Simulation summary

[GGA-PBEsol] lanthanum-doped Hf0.5Zr0.5O2 in the polar Pca2_1 phase, La on 12.5% of cation sites with compensating V_O on 3.12% of O sites, (111) film at 0% biaxial strain, one quasi-random Hf14Zr14La4O62 cell (remark: not checked against measurements): mean static permittivity (at fixed strain) = 28.4, static permittivity normal to the film (at fixed strain) = 27.5, mean optical permittivity = 5.22, static permittivity along the long axis a (at fixed strain) = 24.4, static permittivity along b (at fixed strain) = 28.2, static permittivity along the polar axis c (at fixed strain) = 32.6
[r²SCAN] tetragonal P42/nmc ZrO2 with Sn substituting 3.12% of the cations, stress-free, one quasi-random Zr31SnO64 cell (remark: the same calculation in r2SCAN+rVV10 missed its lab check): mean static permittivity (at fixed strain) = 58.9, lowest principal static permittivity (at fixed strain) = 18.3, middle principal static permittivity (at fixed strain) = 74.1, highest principal static permittivity (at fixed strain) = 84.4
[r2SCAN+rVV10 with PBEsol's Born charges and ε∞] anatase TiO2:Zr (1 Zr_Ti per 8 f.u.), (101) film at +2% biaxial strain, space group P1, the ideal anatase cell's axes, single domain at 0 K and fixed strain (remark: this method missed its lab check; the cell is polar, so this may be a frozen ferroelectric's response): mean static permittivity = 61.1, static permittivity normal to the film = 54.4, static permittivity along a = 61.6, static permittivity along b = 90.8, static permittivity along c = 30.8
[r2SCAN+rVV10] Ce-substituted HfO2 (monoclinic, P21/c) with a Ce cation fraction of 6.25%, clamped to the polar phase's (111) plane at 0% biaxial strain, in its own lowest orientation, one quasi-random Hf30Ce2O64 cell (remark: not checked against measurements; the monoclinic phase is strongly distorted): mean static permittivity (at fixed strain) = 34.2, static permittivity normal to the film (at fixed strain, with its long axis at about 55° to the film's normal, its twofold axis at about 55° to the film's normal and the normal within its acute angle) = 25.1, mean optical permittivity = 4.70, lowest principal static permittivity (at fixed strain) = 16.6, middle principal static permittivity (at fixed strain) = 24.5, highest principal static permittivity (at fixed strain) = 61.4